Simulation summary

Calculations on monoclinic LaSc₂In₃Te₆ in Cm with HSE06 yield a calculated band gap of 0.39 eV.
Calculations on HgZnSSe in R3m (-1.5% biaxial strain in the (0001) plane) with r2SCANh yield a calculated smallest direct gap of 0.605 eV, an energy relative to the unstrained cell of 3.515 meV/atom and a mean in-plane stress, positive in tension of -1.570 GPa.
With r2SCAN+D3(BJ), we obtain for Be6S5O in P31m (+1.6% biaxial strain in the (0001) plane, other dimensions held) a calculated band gap of 3.95 eV.
Calculations on orthorhombic Na₂CuAs in Cmcm with HSE06 (remark: without LO-TO splitting) yield a highest zone-center phonon of 288 cm⁻¹.
With r2SCAN+SOC, we obtain for monoclinic Sr₂SnPbSi in Pm a formation energy of -0.49 eV per atom.
Calculations on orthorhombic Cs₂AgAuTiS₄ in C222 (external pressure of 1.5 GPa) with PBEsol yield a volume of 25.3 Å³ per atom.
Calculations on trigonal SnAs₂O₆F₂ in P3̄m1 with GAM (remark: doubtful) yield a hole mass (harmonic mean over directions) of 2.022 m_e.
Calculations on monoclinic Ca₂AuGa₃ in Cm (uniaxially strained by -2.4% along [001], zero transverse strain) with r²SCAN yield a lowest optical phonon at the zone centre (negative if imaginary) of 72.26 cm⁻¹.
Calculations on orthorhombic BaCaBeN₂ in Cmcm with LAK yield a formation energy of -0.87 eV per atom.
Calculations on CdGa4Bi4Te in R3m with HISS+SOC (remark: doubtful: the gap is so narrow that the bands may be crossed or inverted) yield a calculated smallest direct gap of 0.126 eV.
Calculations on orthorhombic CaYZn₂Ga₄ in Amm2 with r2SCAN+SOC yield a formation energy of -0.46 eV per atom.
With r²SCAN, we obtain for L12 TiIr₃ in Pm3̄m a formation energy of -0.79 eV per atom.
Calculations on CuPt3Cd8 in Pm-3m with PET-OMAD-S (machine-learned potential) yield a formation energy of -0.10 eV per atom.
With CHGNet 0.3.0 (machine-learned potential), we obtain for orthorhombic NbV₃Ni₈ in Immm (+1% biaxial strain parallel to (001), zero out-of-plane strain) an energy relative to the unstrained cell of 3.675 meV/atom and a mean in-plane stress, positive in tension of 4.860 GPa.
Calculations on Ti2NbGe6 in C222 with PBEsol yield a formation energy of -0.50 eV per atom.
With HSE06, we obtain for tetragonal Ga₂BAs₃ in I4̄m2 (+3% biaxial strain parallel to (001), zero out-of-plane strain) a calculated smallest direct gap of 1.155 eV.
Calculations on rhombohedral Sb₂Se₂Te in R3̄m (under +4.5% shear between [112̄0] and [0001]) with r2SCAN+D3(BJ) yield a lowest optical phonon at the zone centre (negative if imaginary) of 46.25 cm⁻¹.
With WC, we obtain for tetragonal MgAg₂Sn in P4/mmm (remark: doubtful) a mean Fermi velocity of 10.51 10⁵ m/s.
Calculations on trigonal HfWPtS₆ in P3m1 with rVV10 (remark: without LO-TO splitting) yield a highest zone-center phonon of 337 cm⁻¹.
With rVV10, we obtain for monoclinic ZrV₂S₂Se₄ in C2 a density of states within about 0.2 eV of the Fermi level of 0.517 states/eV per atom, a spin polarisation near the Fermi level of 77.07 % and a largest spin moment on one atom of 1.134 μB.
Calculations on monoclinic Ca₅SeS₃Te in Cm (at the lattice parameters of Sr₅SeS₃Te) with r2SCAN+D4 yield a calculated smallest direct gap of 3.060 eV.
Calculations on rhombohedral Cd₃Hg₂S₃Se₂ in R3m with Stillinger-Weber (force field) yield a shear modulus (Hill average) of 30.55 GPa, a Young's modulus (Hill average) of 78.00 GPa, an elastic constant C11 of 101.2 GPa, an elastic constant C12 of 36.65 GPa, an elastic constant C13 of 35.08 GPa and an elastic constant C33 of 107.1 GPa.
With r2SCAN+rVV10, we obtain for trigonal W₂Ge in P3̄m1 a calculated band gap of 0.00 eV.
With HSE06, we obtain for rhombohedral HgCN₂ in R3̄m (at the lattice parameters of CdCN₂) a calculated band gap of 1.82 eV.